First-principles data

When the gas-phase dissociative ionization e⁻ + AlMe2(O2CH) → AlMe(O2CH)⁺ + CH3 + 2 e⁻ is calculated with B2GP-PLYP-D3(BJ)//ωB97X-D3(BJ) (remark: not checked against measurements), the thermochemical reaction threshold ΔE(0 K) is 9.91 eV. We ran r²SCAN+rVV10 on a free-standing (-101) film of 8 cation layers cut from monoclinic (P21/c) Hf0.5Zr0.5O2 (Hf and Zr in alternate planes, with 1 HCl taken up on each face per 35 Å² cell) (remark: not checked against measurements) and found that its effective co-ordination number of cation layer 1, counting inwards from each face and averaging the two is 5.8, its effective co-ordination number of cation layer 2, counting inwards from each face and averaging the two is 6.7, its effective co-ordination number of cation layer 3, counting inwards from each face and averaging the two is 6.7 and its effective co-ordination number of cation layer 4, counting inwards from each face and averaging the two is 6.8. When an ordered monolayer of the thiol C11H25NS (R-SH → RS* + ½ H2, R = 11-aminoundecyl) on (0001) face of bare ruthenium (2-molecule cell, 4.54 molecules/nm²) is calculated with optB88-vdW on rev-vdW-DF2 geometries (remark: not checked against measurements), the monolayer formation energy per molecule from the uncoated substrate and the vapor (negative values favorable) is -3.43 eV. We ran DFT (r2SCAN) on manganese replacing silicon at a (112)[1-10] symmetrical tilt boundary in C11b MoSi2 (areal solute density 1.22 atoms/nm²) and found that its minimum Mn–Si separation is 2.40 angstrom, its minimum Mn–Mo separation is 2.58 angstrom, its Mn solute Bader net charge is 0.57 e and its Δδn (normal expansion, relative to clean GB) is 0.00 angstrom. When the dissociation of gas-phase AgO⁺ into Ag⁺ and O is calculated with ωB97M-V//ωB97X-D3(BJ) (remark: not checked against measurements), the ΔE_diss(0 K) is 0.55 eV. We ran transition-state theory on rev-vdW-DF2//r²SCAN+rVV10 on the reaction MoCl5 → MoCl4* + Cl* at a full inhibitor layer of (dimethylamino)trimethylsilane (bound by SiMe3(NMe2) + H* → SiC3H9* + C2H7N; 3.4 per nm²) on a-TiO2 slab with 4.1 surface OH per nm² (A = 1.46 nm², P = 10 Pa) (remark: not checked against measurements; from a constrained structure, not a true saddle; one patch of a glass that a learned potential made; the top may be a constrained point on the way into the layer; with estimated vibrations) and found that its common logarithm of the forward reaction rate coefficient (per second, from the adsorbed state) at 400 °C is 5.7. When the vacancy–magnesium complex (V_O–Mg_Al) in alpha-Al2O3 [R-3c] (charge +1, atom: O with 3 Al at 1.80 to 1.95 Å and 1 Mg at 1.91 Å, 1.9 Å from the defect) is calculated with DFT (r2SCAN), the O Bader charge q (ground state) is -1.65 e and the change in O Bader charge relative to the perfect crystal is 0.02 e. When H2O* + O* → 2 OH* on the Ni(111) surface is calculated with RPBE//rev-vdW-DF2 (remark: a lower minimum lies just before the saddle), the energy barrier measured from the isolated adsorbed reactants is 0.45 eV. We ran PBE0-D3(BJ) on r²SCAN+rVV10 geometries on one CO2 molecule in OSG (SiCOH) with two methyl groups per three Si atoms (modeled as Si27C18O45H54) (lowest-energy site in one cell, centered 2.53 Å from the nearest atom of the pristine glass, shortest contact O–H 2.45 Å) (remark: not checked against measurements; the glass is a bond-switching model) and found that its gas insertion energy E_ins (w.r.t. the free gas, negative for binding) is -0.30 eV. We ran PBE0-D3(BJ)//ωB97X-D3(BJ) on the gas-phase dissociation SiMe2(OEt) → SiMe(OEt) + CH3 (remark: not checked against measurements) and found that its bond strength (BDE, 0 K) is 2.33 eV. When the reaction HfCl3* + F* + SiCl4(g) → HfCl4* + SiFCl3(g) at a top Hf atom (originally bonded to 5 F and 1 O) on non-crystalline HfO2 with 6.7 F atoms per square nanometre (surface area of 1.19 nm² per cell) is calculated with RPBE//r²SCAN+rVV10 (remark: not checked against measurements; a state may be metastable; one patch of a glass that a learned potential made; the surface is metastable, as it has a lower form), the reaction energy of the ligand's uptake is -0.21 eV. We ran LAK on r²SCAN geometries on an O atom (bonded to 4 In; 3.94 Å from the defect) at interstitial H (charge -1; as H on metal; nearest metals Ga at 1.6 Å, Zn at 2.0 Å, Ga at 2.8 Å, In at 3.0 Å and Ga at 3.3 Å) in amorphous InGaZnO4 (remark: such values missed their lab check; a learned potential made the glass; usually not the lowest form at this charge; includes a lasting rearrangement of the glass) and found that its ¹⁷O quadrupolar coupling constant C_Q is -2.68 MHz. We ran optB88-vdW on rev-vdW-DF2 geometries on an ordered monolayer of the carboxylic acid C5H10O2 (R-COOH → RCOO* + ½ H2, R = butyl) on (111) face of bare copper (remark: this kind of calculation missed its lab check) and found that its most stable coverage by energy per molecule (among 3.64, 4.55 and 5.21) is 4.55 molecules/nm². We ran rev-vdW-DF2 on the band of the O-H stretch of OH bonded to Si (one mode per cell) at the reacting site after the step O-H* + (O)2HfCl2* → (O)3HfCl* + HCl (earlier: HfCl4 binds at O-H and loses Cl as HCl, then the grafted group loses Cl as HCl to another O-H) on a-SiO2 with 4.1 surface OH sites per nm² (in-plane cell area of 1.5 nm²) (remark: not checked against measurements; one small patch, and a learned potential made the glass; the product may have lower forms) and found that its IIR per cell (E ⊥ surface) is 38 km/mol. When Sc- and Nb-codoped o-ZrO2 (Pca2₁), Sc at 12.5% and Nb at 12.5% of the cation sublattice (stress-free, Zr24Sc4Nb4O64 SQS supercell, one configuration) is calculated with r²SCAN+rVV10, the mean static k value at fixed strain is 26.6, the εa at fixed strain (static, long axis) is 22.7, the εb at fixed strain (static) is 28.5 and the εcc(0) at fixed strain, c being the polar axis is 28.6. We ran PBE0-D3(BJ)//ωB97X-D3(BJ) on the gas-phase dissociative ionization e⁻ + InMe2(nPr) → InMe(nPr)⁺ + CH3 + 2 e⁻ (remark: not checked against measurements) and found that its thermochemical reaction threshold ΔE(0 K) is 8.23 eV.